{"compound": "MgO", "space_group": "Fm-3m", "system": "(210) surface, 15.9 Å slab, cut between atomic planes 0.94 Å apart, with Mg and O outermost on both sides, reconstructed in a cell of 4.20 × 9.38 Å, for the outermost O atom", "method": "r2SCAN meta-GGA", "partial charge from Bader analysis [e]": -1.67, "closest O-Mg contact [Å]": 2.033}
{"compound": "TiN", "space_group": "Fm-3m", "system": "(111)-oriented surface, 17.1 Å thick slab, stepped cut, 5.98 × 5.98 Å surface cell, γ = 60°, N atom 2.13 Å below the topmost atom on one of the two faces", "method": "r2SCAN meta-GGA", "remark": "r2SCAN probably overstates the clean faces' magnetism", "partial charge from Bader analysis [e]": -2.08, "closest N-Ti contact [Å]": 2.116}
{"compound": "TiC", "space_group": "Fm-3m", "system": "(311)-oriented surface, 15.7 Å slab, cut between atomic planes 0.65 Å apart, with C outermost on one side and Ti on the other, reconstructed in a cell of 5.30 × 6.12 Å at 107°, on the side cut with C outermost, for the Ti atom 0.71 Å below the outermost atom", "method": "r2SCAN meta-GGA", "remark": "may depend on the slab's thickness; r2SCAN probably overstates the clean faces' magnetism", "partial charge from Bader analysis [e]": 1.63, "closest Ti-C contact [Å]": 1.988, "atomic moment μ_at [μB]": 0.09}
{"compound": "RhAl", "space_group": "Pm-3m", "system": "(111)-oriented surface, Rh atom 1.55 Å beneath the outermost atom of a slab with a stepped cut, thickness 15.5 Å, in-plane cell 4.21 Å × 7.29 Å", "method": "r2SCAN meta-GGA", "partial charge from Bader analysis [e]": -1.93, "closest Rh-Al contact [Å]": 2.49}
{"compound": "FeAl", "space_group": "Pm-3m", "system": "(100)-oriented surface, 17.0 Å slab, cut between atomic planes 1.42 Å apart, with Fe outermost on one side and Al on the other, reconstructed in a cell of 2.84 × 5.68 Å, on the side cut with Fe outermost, for the Fe atom 1.42 Å below the outermost atom", "method": "r2SCAN meta-GGA", "remark": "a lower, probably false magnetic state was set aside", "partial charge from Bader analysis [e]": -0.68, "minimum Fe-Fe distance [Å]": 2.318}
{"compound": "NiSi", "space_group": "Pnma", "system": "(100)-oriented surface, MnP-type structure, axes b < a < c, 15.3 Å slab, cut between atomic planes 0.87 Å apart, with Ni outermost on one side and Si on the other, reconstructed in a cell of 5.56 × 6.69 Å, on the side cut with Ni outermost, for the outermost Si atom", "method": "r2SCAN meta-GGA", "remark": "r2SCAN probably overstates the clean faces' magnetism", "partial charge from Bader analysis [e]": 0.28, "closest Si-Ni contact [Å]": 2.257}